{"formula": "Se + Cs system (two neutral atoms in free space)", "case": "lowest-energy state found, μ > 0 for Cs(δ+) polarity", "xc": "scalar-relativistic r2SCAN", "dipole moment at a separation of 0.3 Å [D]": -0.43, "dipole moment at a separation of 0.35 Å [D]": -1.26, "dipole moment at a separation of 0.4 Å [D]": -1.01, "dipole moment at a separation of 0.45 Å [D]": -2.03, "dipole moment at a separation of 0.5 Å [D]": -0.18, "dipole moment at a separation of 0.6 Å [D]": 0.25}
{"formula": "gaseous Hf(SiH3)4", "case": "name: tetrakis(silyl)hafnium", "xc": "ωB97M-V without VV10//ωB97X-D3(BJ)", "permanent dipole moment [D]": 0.00}
{"formula": "gaseous Mo2(C8H18N2)3 (C8H18N2 has SMILES CC(C)[N-]CC[N-]C(C)C)", "case": "from the crystal with space group C2/c, 2 formula units per primitive cell", "xc": "rev-vdW-DF2", "permanent dipole moment [D]": 0.02, "d_avg(Mo–N) [Å]": 1.979, "mean bridged Mo-Mo distance [Å]": 2.200}
{"formula": "gaseous WHCl(CO)5", "xc": "ωB97X-D3(BJ)", "total dipole moment [D]": 2.42}
{"formula": "Mg + Ti system (two neutral atoms in free space)", "case": "lowest-energy state found, μ > 0 for Ti(δ+) polarity", "xc": "scalar-relativistic r2SCAN", "dipole moment at a separation of 1.6 Å [D]": 0.96, "dipole moment at a separation of 1.8 Å [D]": 2.29, "dipole moment at a separation of 2 Å [D]": 0.96, "dipole moment at a separation of 2.2 Å [D]": 0.48, "dipole moment at a separation of 2.4 Å [D]": 0.52, "dipole moment at a separation of 2.6 Å [D]": 0.59}
{"formula": "Ca + Hf system (two neutral atoms in free space)", "case": "lowest-energy state found, μ > 0 for Hf(δ+) polarity", "xc": "scalar-relativistic r2SCAN", "dipole moment at a separation of 1.3 Å [D]": -0.47, "dipole moment at a separation of 1.4 Å [D]": -0.81, "dipole moment at a separation of 1.5 Å [D]": -1.17, "dipole moment at a separation of 1.6 Å [D]": -1.57, "dipole moment at a separation of 1.8 Å [D]": -5.57, "dipole moment at a separation of 2 Å [D]": -5.03}
{"formula": "gaseous SH(OiPr)", "case": "name: hydrido(isopropoxo)sulfur", "xc": "ωB97M-V without VV10//ωB97X-D3(BJ)", "permanent dipole moment [D]": 1.82}
{"formula": "gaseous SiI3OH", "xc": "PBE0-D3(BJ)", "total dipole moment [D]": 1.17, "highest occupied molecular orbital energy [eV]": -7.61, "calculated HOMO-LUMO gap [eV]": 5.59, "ZPE [kJ mol⁻¹]": 45.4, "standard molar entropy at 298 K [J/(mol K)]": 408}
{"formula": "gaseous [LiMe]2", "xc": "PBE0-D3(BJ)", "permanent dipole moment [D]": 0.05, "highest occupied molecular orbital (HOMO) energy [eV]": -5.56, "calculated HOMO–LUMO gap [eV]": 5.01, "zero-point vibrational energy [kJ mol⁻¹]": 180.0, "standard molar entropy at 298 K [J/(mol K)]": 324, "strongest IR band position (harmonic) [cm-1]": 489}
{"formula": "gaseous Rh(EtCp)(CO)2", "xc": "PBE0-D3(BJ)", "permanent dipole moment [D]": 3.12, "highest occupied molecular orbital (HOMO) energy [eV]": -5.93, "calculated HOMO–LUMO gap [eV]": 4.93, "zero-point vibrational energy [kJ mol⁻¹]": 414.0, "standard molar entropy at 298 K [J/(mol K)]": 464, "strongest IR band position (harmonic) [cm-1]": 2139}
{"formula": "gaseous TePh2", "xc": "PBE0-D3(BJ)", "permanent dipole moment [D]": 1.38, "highest occupied molecular orbital (HOMO) energy [eV]": -5.73, "calculated HOMO–LUMO gap [eV]": 4.83, "zero-point vibrational energy [kJ mol⁻¹]": 475.8, "standard molar entropy at 298 K [J/(mol K)]": 455, "strongest IR band position (harmonic) [cm-1]": 753}
{"formula": "gaseous GaH2(OH2)", "case": "name: aquadihydridogallium", "xc": "ωB97M-V without VV10//ωB97X-D3(BJ)", "permanent dipole moment [D]": 3.30}
{"formula": "gaseous Y(OMe)3", "case": "name: trimethoxoyttrium", "xc": "ωB97M-V without VV10//ωB97X-D3(BJ)", "permanent dipole moment [D]": 0.01}
{"formula": "gaseous RuHI(CO)4", "xc": "ωB97X-D3(BJ)", "total dipole moment [D]": 3.87}
{"formula": "gaseous TiCl4(NCMe)", "case": "name: (acetonitrile)tetrachlorotitanium", "xc": "ωB97M-V without VV10//ωB97X-D3(BJ)", "permanent dipole moment [D]": 8.17}
{"formula": "gaseous GaH2(NH2)", "case": "name: amidodihydridogallium", "xc": "ωB97M-V without VV10//ωB97X-D3(BJ)", "permanent dipole moment [D]": 0.76}
{"formula": "gaseous Al(C4H14BN2)2H (C4H14BN2 has SMILES CN(C)[BH2-]N(C)C)", "case": "from the crystal with space group Pnn2, 2 formula units per primitive cell, an ordered model of a disordered crystal", "xc": "rev-vdW-DF2", "permanent dipole moment [D]": 2.82, "lowest vibrational frequency in the harmonic approximation [cm-1]": 49, "d_avg(Al–N) [Å]": 2.039}
{"formula": "gaseous In(acac)", "case": "name: (acetylacetonato)indium", "xc": "ωB97M-V without VV10//ωB97X-D3(BJ)", "permanent dipole moment [D]": 1.82}
{"formula": "gaseous SiCl2(NiPr2)", "case": "name: dichloro(diisopropylamido)silicon", "xc": "ωB97M-V without VV10//ωB97X-D3(BJ)", "permanent dipole moment [D]": 3.29}
{"formula": "La + Bi system (two neutral atoms in free space)", "case": "lowest-energy state found, μ > 0 for Bi(δ+) polarity", "xc": "scalar-relativistic r2SCAN", "dipole moment at a separation of 0.4 Å [D]": 1.59, "dipole moment at a separation of 0.45 Å [D]": 2.39, "dipole moment at a separation of 0.5 Å [D]": 2.20, "dipole moment at a separation of 0.6 Å [D]": 0.01, "dipole moment at a separation of 0.7 Å [D]": 0.78, "dipole moment at a separation of 0.8 Å [D]": 1.08}
{"formula": "gaseous Ga(hmds)3", "case": "hmds: bis(trimethylsilyl)amido", "xc": "PBE0-D3(BJ)", "permanent dipole moment [D]": 0.00, "highest occupied molecular orbital (HOMO) energy [eV]": -6.87, "calculated HOMO–LUMO gap [eV]": 6.50, "zero-point vibrational energy [kJ mol⁻¹]": 1811.2, "standard molar entropy at 298 K [J/(mol K)]": 1096, "strongest IR band position (harmonic) [cm-1]": 894}
{"formula": "Au + Tl system (two neutral atoms in free space)", "case": "lowest-energy state found, μ > 0 for Tl(δ+) polarity", "xc": "scalar-relativistic r2SCAN", "dipole moment at a separation of 0.45 Å [D]": -0.25, "dipole moment at a separation of 0.5 Å [D]": 0.54, "dipole moment at a separation of 0.6 Å [D]": 1.05, "dipole moment at a separation of 0.7 Å [D]": 1.03, "dipole moment at a separation of 0.8 Å [D]": 1.02, "dipole moment at a separation of 0.9 Å [D]": 0.89}
{"formula": "Ga + Cd system (two neutral atoms in free space)", "case": "lowest-energy state found, μ > 0 for Cd(δ+) polarity", "xc": "scalar-relativistic r2SCAN", "dipole moment at a separation of 2.2 Å [D]": 0.59, "dipole moment at a separation of 2.4 Å [D]": 0.63, "dipole moment at a separation of 2.6 Å [D]": 0.64}
{"formula": "gaseous Se(NH2)(NEtMe)", "case": "name: amido(ethylmethylamido)selenium", "xc": "ωB97M-V without VV10//ωB97X-D3(BJ)", "permanent dipole moment [D]": 1.25}
{"formula": "gaseous IrCp(CNMe)", "case": "name: (cyclopentadienyl)(methyl isocyanide)iridium", "xc": "ωB97M-V without VV10//ωB97X-D3(BJ)", "remark": "a ground state's spin is unsure", "permanent dipole moment [D]": 3.26}
{"formula": "gaseous TiCl(OH)", "case": "name: chloro(hydroxo)titanium", "xc": "ωB97M-V without VV10//ωB97X-D3(BJ)", "permanent dipole moment [D]": 3.08}
{"formula": "gaseous AlHI2", "xc": "PBE0-D3(BJ)", "permanent dipole moment [D]": 0.58, "highest occupied molecular orbital (HOMO) energy [eV]": -7.81, "calculated HOMO–LUMO gap [eV]": 5.89, "zero-point vibrational energy [kJ mol⁻¹]": 22.7, "standard molar entropy at 298 K [J/(mol K)]": 326, "strongest IR band position (harmonic) [cm-1]": 612}
{"formula": "gaseous LiCl", "case": "name: lithium chloride", "xc": "ωB97M-V without VV10//ωB97X-D3(BJ)", "permanent dipole moment [D]": 7.00}
{"formula": "gaseous BH2CH2CHCH2", "xc": "ωB97X-D3(BJ)", "total dipole moment [D]": 1.34}
{"formula": "an isolated pair of neutral Ir and Tl atoms", "case": "lowest electronic state found, positive if the Tl end is positive", "xc": "scalar-relativistic r2SCAN", "dipole moment at a separation of 1.6 Å [D]": 0.95, "dipole moment at a separation of 1.8 Å [D]": 0.95, "dipole moment at a separation of 2 Å [D]": 1.36, "dipole moment at a separation of 2.2 Å [D]": 2.06, "dipole moment at a separation of 2.4 Å [D]": 1.10}
{"formula": "gaseous Bi(SH)3", "xc": "PBE0-D3(BJ)", "permanent dipole moment [D]": 2.86, "highest occupied molecular orbital (HOMO) energy [eV]": -7.17, "calculated HOMO–LUMO gap [eV]": 5.47, "zero-point vibrational energy [kJ mol⁻¹]": 70.8, "standard molar entropy at 298 K [J/(mol K)]": 401, "strongest IR band position (harmonic) [cm-1]": 307}
{"formula": "gaseous Ru(thd)3", "case": "thd: 2,2,6,6-tetramethyl-3,5-heptanedionato", "xc": "PBE0-D3(BJ)", "permanent dipole moment [D]": 0.76, "highest occupied molecular orbital (HOMO) energy [eV]": -5.41, "calculated HOMO–LUMO gap [eV]": 3.18, "zero-point vibrational energy [kJ mol⁻¹]": 2231.3, "standard molar entropy at 298 K [J/(mol K)]": 1087, "strongest IR band position (harmonic) [cm-1]": 1564}